When a neutral H interstitial in TaNb3PN3 (space group Pm) (32-atom cell, from the pure elements) is calculated with r²SCAN+D3(BJ) (remark: doubtful: it includes the strain energy of another functional's geometry), the formation energy is 0.20 eV.
We ran DFT-PBE on neutral S on the Te site (S_Te) (site 2 of 4) in Mg2Hg3STe4 (space group Cm) (30-atom host supercell, chemical potentials taken from the elemental phases) and found that its formation energy is -0.10 eV.
When neutral P on the Ga site (P_Ga) (site 2 of 2) in Ga2AlP3 (space group P3m1) (24-atom host supercell, chemical potentials taken from the elemental phases) is calculated with DFT (LDA) (remark: doubtful), the formation energy is 2.42 eV.
When a neutral Cu interstitial in rock-salt CaTe (space group Fm-3m) (32-atom cell, Te-rich) is calculated with DFT-PBE, the formation energy is 1.63 eV.
We ran DFT (LDA) on neutral interstitial Bi (Bi_i) in Bi4O4Cl3Br (space group Amm2) (24-atom host supercell, chemical potentials taken from the elemental phases) (remark: doubtful: it includes the strain energy of another functional's geometry) and found that its formation energy is 2.39 eV.
We ran SevenNet-0 (machine-learned potential) on a neutral Si vacancy in willemite-II Si3N4 (space group I-43d) (28-atom cell, N-rich) and found that its formation energy is 7.66 eV.
When neutral Te on the Se site (Te_Se) (next to 3 Mo) in WMoSe2Te2 (space group P3m1) (24-atom host supercell, chemical potentials taken from the elemental phases) is calculated with PBE+D3(BJ), the formation energy is 0.61 eV.
We ran PET-OMat-S (machine-learned potential) on a neutral W monovacancy (V_W) in HfZrW4 (space group F-43m) (24-atom host supercell, chemical potentials taken from the elemental phases) and found that its formation energy is 3.52 eV.